crystal	space group	functional	electronic density of states near the Fermi level (within about 0.4 eV) [states/eV per atom]
tetragonal Au6 La1 Si2	No. 123	r2SCAN	0.352